Calculated properties

formula  system  method  remark  result
film of ZrGe2 on InGaAs2(001)  -  r2SCAN with HSE06 band edges  this method failed a lab check: a barrier's change between two contacts on one III–V crystal; this method failed a lab check: a barrier's change between two nitrides or other such compounds on Si or Ge  Φ_Bn -0.11 eV; Φ_Bp 0.63 eV
Si substituting for Al or Ga at the AlAs/GaAs(001) interface  1.56 × 10¹⁴ atoms per square centimeter  DFT-HSE06  -  energy at the Ga site in bulk GaAs relative to the main interface site 0.00 eV; impurity energy on the Ga sublattice in the fourth atomic plane of GaAs, referenced to the principal interfacial site 0.01 eV; energy at the Ga site in the second atomic layer of GaAs relative to the main interface site 0.00 eV; energy at the Al site in bulk AlAs relative to the main interface site 0.01 eV
interface between crystalline HfWC2 and amorphous Al2O3, with 2 O/nm² at the interface  -  DFT-r2SCAN  a learned potential made the glass; this method failed its lab check  effective work function 4.787 eV
Nb(110) in contact with FeB-structured TiSi(001)  -  r2SCAN+rVV10  -  interfacial distance 1.83 Å
film of K on GaSb(110)  -  r2SCAN with HSE06 band edges  this method failed a lab check: a barrier's change between two contacts on one III–V crystal; this method failed a lab check: a barrier's change between two nitrides or other such compounds on Si or Ge  Φ_Bn 0.05 eV; Φ_Bp 0.49 eV
P-3m1 Pr2O2Se(01-11) with a Fm-3m La(100) overlayer  -  r2SCAN+rVV10 with HSE06 band edges  this method failed a lab check: a barrier's change between two metals on one substrate; 4f levels left out  Φ_Bn 0.36 eV; Φ_Bp 2.64 eV
amorphous Y0.8B0.2O1.5 on top of 4H-SiC  -  r2SCAN with hybrid band edges  a learned potential made the glass  valence band offset E_v(semiconductor) − E_v(insulator) 2.502 eV
P42/mnm TiO2(100) covered by Fm-3m CrN(100)  -  r2SCAN+rVV10 with HSE06 band edges  -  valence band offset E_v(film) − E_v(substrate) 2.00 eV; conduction band offset E_c(film) − E_c(substrate) 0.25 eV
Ia-3 Y2O3(110) on Im-3m Mo(110)  -  r2SCAN+rVV10  an idealized interface; this method failed its lab check  inverse interface capacitance 1/C_i (ions relaxed) -0.1 m²/F; relaxed-ion interfacial contribution to the equivalent oxide thickness -0.1 Å
Pnnm OsSb2(101) covered by Pm-3m Ca3SnO(100)  -  r2SCAN+rVV10 with HSE06 band edges  -  valence band offset E_v(film) − E_v(substrate) 0.83 eV; conduction band offset E_c(film) − E_c(substrate) 0.19 eV
Pm-3m KMgH3(110) with an I4/mmm MoSi2(110) overlayer  -  r2SCAN+rVV10 with HSE06 band edges  this method failed a lab check: a barrier's change between two metals on one substrate  Φ_Bn 1.38 eV; Φ_Bp 2.24 eV
ZrSiTe homobilayer  -  r2SCAN+rVV10  -  normal stiffness per unit area 38.8 GPa/nm; interlayer shear force constant per unit area 38.2 GPa/nm; interlayer gap between outermost atomic planes 2.960 Å
Fm-3m NdTe(100) on P21/c La2SiO5(010)  -  r2SCAN+rVV10  this method failed a lab check: work of separation  W_sep 0.68 J/m^2
Fm-3m CaO(100) on P-3m1 Sm2O2S(0001)  -  r2SCAN+rVV10  -  W_sep 1.02 J/m^2; smallest cross-interface atomic separation 2.33 Å; potential step due to the interface dipole -1.13 eV
Pna21 BeSiN2(100) covered by C2/m Ga2O3(100)  -  r2SCAN+rVV10 with HSE06 band edges  -  valence band offset E_v(film) − E_v(substrate) -1.41 eV; conduction band offset E_c(film) − E_c(substrate) -3.74 eV
HfNi2Si2 on InAlP2(001)  -  r2SCAN with HSE06 band edges  this method failed its lab check  Φ_Bn 1.06 eV; Φ_Bp 1.17 eV
film of Nb3Ga2 on H-terminated diamond(001)  -  DFT-r2SCAN  -  interfacial energy γ 2.20 J/m^2
Lu on AlGaAs2(001)  -  r2SCAN with HSE06 band edges  this method failed a lab check: a barrier's change between two contacts on one III–V crystal; this method failed a lab check: a barrier's change between two nitrides or other such compounds on Si or Ge  Φ_Bn 0.35 eV; Φ_Bp 1.38 eV
W(110) on Y2SiO5(−111) (X2 oxyorthosilicate structure)  -  r2SCAN+rVV10  -  interfacial distance 1.78 Å
F-43m CdSe(100) covered by I-42d CuInTe2(001), coincidence cell 2  -  r2SCAN+rVV10 with dielectric-dependent hybrid r2SCAN band edges  not checked against measurements  valence band offset E_v(film) − E_v(substrate) 1.43 eV; conduction band offset E_c(film) − E_c(substrate) 0.46 eV
P21/c La2Si2O7(011) on P4/nmm SnO(001)  -  r2SCAN+rVV10  -  W_sep 0.31 J/m^2; smallest cross-interface atomic separation 3.41 Å; potential step due to the interface dipole -0.67 eV
P-6m2 WC(11-20) on Fddd BaAu2P4(001)  -  r2SCAN+rVV10  -  smallest cross-interface atomic separation 1.86 Å
Cr(110) on W2C(101) (ζ-Fe2N structure)  -  r2SCAN+rVV10  -  W_sep 4.30 J/m^2; min(W_sep, 2γ_metal) 4.30 J/m^2; Young contact angle θ_Y 68 deg; interfacial distance 1.38 Å
P4mm BaTiO3(100) with a P4/mmm TiAl(110) overlayer  -  r2SCAN+rVV10 with HSE06 band edges  this method failed a lab check: a barrier's change between two metals on one substrate  Φ_Bn 0.17 eV; Φ_Bp 3.11 eV
P-6m2 MoC(10-11) on R-3m RbNdSe2(0001)  -  r2SCAN+rVV10  this method failed a lab check: work of separation  W_sep 0.29 J/m^2
interface between Ni3Cu and amorphous HfO2  -  DFT-r2SCAN  a learned potential made the glass  separated-electrode WF 4.290 eV; work of separation with slabs frozen at the interface geometry 1.810 J/m^2
Pm-3m HoHg(111) on P63/mmc Pt2B(0001)  -  r2SCAN+rVV10  -  W_sep 3.39 J/m^2; smallest cross-interface atomic separation 2.81 Å; contact potential difference Φ(film) − Φ(substrate) -1.34 eV
P-3m1 Mg3Nb6O11(11-20) on R3m GeTe(11-20)  -  r2SCAN+rVV10  -  W_sep 1.31 J/m^2; smallest cross-interface atomic separation 1.86 Å; potential step due to the interface dipole -0.69 eV
P-4m2 InGaP2(001) [zincblende (100)] covered by F-43m GaP(100), coincidence cell 3  -  r2SCAN+rVV10 with HSE06 band edges  not checked against measurements  valence band offset E_v(film) − E_v(substrate) -0.11 eV; conduction band offset E_c(film) − E_c(substrate) 0.32 eV
interface between largely disordered HfNi and amorphous Al2O3, with 4.5 O/nm² at the interface  -  DFT-r2SCAN  a learned potential made the glass  separated-electrode WF 4.233 eV
interfacial Bi occupying an Ge-or-Si site in the NiSi0.5Ge0.5(10-1)/Si0.5Ge0.5(111) contact  1.88 × 10¹⁴ atoms per square centimeter  DFT-HSE06  an idealized interface; the same calculation in r2SCAN failed its lab check  ΔE_seg (Si0.5Ge0.5 bulk → interface) -1.14 eV; ΔE_seg (NiSi0.5Ge0.5 bulk → interface) -0.93 eV; energy of partitioning from Si0.5Ge0.5 into NiSi0.5Ge0.5 -0.21 eV; change in n-type Schottky barrier height (doped − undoped) -0.05 eV
GaAs0.5Sb0.5/In0.25Ga0.75As0.875Sb0.125 heterostructure, pseudomorphic on InP(001)  -  HSE06 + spin-orbit coupling  -  conduction band offset E_c(second layer) − E_c(first layer) -0.374 eV; valence band offset E_v(first layer) − E_v(second layer) 0.191 eV; theoretical bandgap of the first layer 0.741 eV; theoretical bandgap of the second layer 0.558 eV